HSE06 predicts that Ba4SnTeI2 (P2/m) has a calculated band gap of 0.11 eV.
r²SCAN predicts that Zr6CrBi2 intermetallic (P-62m) has a magnetisation of 0.16 T and a spin polarisation at Fermi level of 21 %.